film of hexagonal YCu5(10-10) on cubic chromium(110), lattice match 2 by r2SCAN+rVV10 → interface separation energy 3.38 J/m2, minimum atom–atom distance between film and substrate 2.38 Å, contact potential difference (CPD) -0.390 eV
Pa-3 MgTe2(100) on Fm-3m RbBr(100) by r2SCAN+rVV10 → interface separation energy 0.224 J/m2, minimum atom–atom distance between film and substrate 3.64 Å, interfacial dipole 0.542 eV
P21/c Mg3P2O8(011) on Pnma BaCu2Se2(001) by r2SCAN+rVV10 → interface separation energy 0.502 J/m2, minimum atom–atom distance between film and substrate 1.95 Å, interfacial dipole 0.0492 eV
Immm RbO(011) on C2/m Al2O3(100) by r2SCAN+rVV10 with HSE06 band edges → valence band lineup (RbO measured from Al2O3) 4.45 eV, conduction band lineup (RbO measured from Al2O3) 1.31 eV
I4/mmm La2BiO2(101) on Fm-3m GeTe(111) by r2SCAN+rVV10 (remark: this method failed a lab check: work of separation) → interface separation energy 0.880 J/m2
aluminum(111) on an yttrium fluoride (001) substrate by r2SCAN+rVV10 (remark: this method failed a lab check: a work of adhesion's change between two substrates) → work of interfacial separation per unit area 0.570 J/m2, work of adhesion (limited to the metal's work of cohesion) 0.570 J/m2, equilibrium wetting angle θeq 117 °
monolayer lanthanum oxybromide stacked on monolayer zirconium trisulfide by r2SCAN+rVV10 → areal binding energy 12.4 meV/Å^2, vertical distance between the layers 3.44 Å, interfacial dipole -0.0262 eV
copper(001) on a strontium orthotitanate (001) substrate by r2SCAN+rVV10 with HSE06 band edges → n-type Schottky barrier height 0.425 eV
4H-SiC–a-Ca0.5Ta0.5O1.5N0.17 interface by r2SCAN with hybrid band edges (remark: a learned potential made the glass; this method failed a lab check: barrier for electrons) → electron injection barrier 0.220 eV
tetragonal Hf2C [P42/mnm, No. 136] by r2SCAN+rVV10 → interfacial adhesion work with MgO(001) computed using r2SCAN+rVV10 0.98 J/m2, wetting ratio Wad/2γ with MgO(001) (r²SCAN+rVV10) 0.21
film of cubic tantalum(110) on tetragonal Ba2ZnN2(110) by r2SCAN+rVV10 (remark: this method failed a lab check: work of separation) → interface separation energy 3.03 J/m2
monoclinic ordered BePbAs0.5P1.5 [C2, No. 5] by r²SCAN → calculated density 5.79 g/cm3, decomposition energy ΔEd (compound minus competing phases) 175 meV per atom, atomisation energy per atom 3.38 eV atom⁻¹